compound & symmetry & experiment & theory & remark & energy of formation [eV/atom] \\
\hline
Ba$_4$AlGaTe$_8$ & Pm, #6 & - & PET-OMat-S (machine-learned potential) & - & -1.2 \\
MnAu$_3$S$_4$ & I$\bar{4}$2m, #121 & - & DFT (LDA) & doubtful: it includes the strain energy of another functional's geometry & -0.1 \\
Ga$_7$P$_4$N$_3$ & R3m, #160 & - & r2SCAN+SOC & doubtful: it includes the strain energy of another functional's geometry & -0.3 \\
Ba$_2$Ga$_3$Sn & Pmm2, #25 & - & DFT-PBEsol & - & -0.6 \\
NbRh & P4/mmm & - & DFT-HSE06 & - & -0.6 \\
Ba$_2$Pb$_2$P$_2$O & I4/mmm, #139 & - & GAM & - & -0.5 \\
Sn3Ge2C & I-4m2 & - & mBEEF & - & 0.5 \\
RbLiS & F$\bar{4}$3m, #216 & - & PET-MAD-S 1.6 (machine-learned potential) & - & -1.0 \\
La$_5$ScIn$_2$N$_2$ & I4/mmm, #139 & - & r2SCAN+SOC & - & -1.0 \\
LaAgO$_3$ & R$\bar{3}$c, #167 & - & DFT-PBEsol & - & -1.8 \\
SrCuGe & I4$_1$md, #109 & - & MS0 & - & -0.4 \\
ScGe$_2$InSe$_5$ & P3m1, #156 & - & DFT-r2SCAN & doubtful: it includes the strain energy of another functional's geometry & -0.8 \\
Na$_3$CdF$_6$ & R3, #146 & - & r2SCAN+SOC & - & -2.5 \\
Ru$_2$PtIn & I4/mmm, #139 & - & SG4 & - & 0.1 \\
Ni$_3$Sb & Pm$\bar{3}$m, #221 & Ni3Sb (δ, Pmmn): formation enthalpy = -75.3 kJ/mol & DFT-HSE06 & - & -0.1 \\
HfTaAl2 & Cmmm & - & DFT-PBEsol & - & -0.3 \\
ordered SnSe$_{0.2}$Te$_{0.8}$ & R$\bar{3}$m, #166 & - & DFT-PBEsol & - & -0.3 \\
Mg$_3$HgZn$_4$Te$_8$ & P3m1, #156 & - & vdW-DF3-opt1 & doubtful: it includes the strain energy of another functional's geometry & -0.5 \\
BaGeF$_6$ & R$\bar{3}$m, #166 & - & PBEsol+D3(BJ) & doubtful: it includes the strain energy of another functional's geometry & -3.1 \\
Hg$_2$Pb$_5$S$_4$Se$_3$ & R3m, #160 & - & DFT-HSE06 & - & -0.4 \\
ordered Sn$_{0.5}$Ge$_{0.5}$Pb$_2$ & P3m1, #156 & - & PET-OMAD-S (machine-learned potential) & - & 0.2 \\
Ba$_4$PbTe$_5$ & I4/mmm, #139 & - & rev-vdW-DF2 & - & -1.5 \\
CsNaS & P$\bar{6}$m2, #187 & - & SCAN & - & -1.2 \\
ordered In$_{0.5}$Ga$_{0.5}$S & Pmn2$_1$, #31 & - & DFT-PBEsol & - & -0.6 \\